rhombohedral CrFe5Ni (R3m, rhombohedral) was studied in MEAM (force field), where its minimum optical phonon frequency ω_min at the Γ point (imaginary modes negative) equals 46.74 cm^-1.
Within rev-vdW-DF2, triclinic WOBr2I2 (P-1, triclinic) is found to have an atomic volume of 28.3 Å^3/atom.
Within PBEsol, tetragonal NbWPd8 (P4/m, tetragonal) is found to have an average DOS within approximately ±0.2 eV of the Fermi level of 0.722 states/eV per atom.
Within r2SCAN, tetragonal W2Co3Al3 (P4mm, tetragonal) is found to have an average DOS within approximately ±0.2 eV of the Fermi level of 0.751 states/eV per atom.
Within PBEsol, rhombohedral SnSb3 (R-3m, rhombohedral) is found to have an atomic volume of 28.8 Å^3/atom.
trigonal TiMoSe2Te2 (P3m1, trigonal) (+2.4% biaxial strain in (0001), no Poisson relaxation) was studied in r2SCAN+rVV10, where its average nearest-neighbor distance equals 2.641 Å, its shortest center-to-vertex distance in the Se coordination polyhedron equals 2.556 Å and its first-shell Se bond distance (max.) equals 2.591 Å.
Ti3Cu4 (I4/mmm) (-2.4% uniaxial strain along [001], other dimensions held) was studied in PBEsol, where its net magnetization equals 0.05 μB/atom.
monoclinic V2Bi5O12 (C2/m, monoclinic) (spin-polarized, FM) was studied in r2SCAN, where its atomic volume equals 14.1 Å^3/atom.
Within PBEsol, hexagonal MoIr7 (P-6m2, hexagonal) is found to have an elastic modulus C33 of 688.3 GPa, an elastic modulus C44 of 121.5 GPa, a VRH Poisson's ratio of 0.304, a longitudinal sound speed in the polycrystalline material of 5.350 km s⁻¹, a polycrystalline transverse sound velocity of 2.841 km s⁻¹ and a θ_D^el of 390.6 K.
Within PBEsol, tetragonal InGaSb2 (P4/mmm, tetragonal) (+3% uniaxial strain parallel to [110]) is found to have an atomic volume of 25.9 Å^3/atom.
monoclinic CoNi3Au2Sn8 (Pm, monoclinic) was studied in HSE06 (remark: doubtful: it includes the strain energy of another functional's geometry), where its enthalpy of formation equals -0.17 eV per atom.
Within HSE06+D3(BJ), triclinic C10H2CuF12O4 (P-1, triclinic) (4 GPa) is found to have a theoretical bandgap energy of 3.71 eV.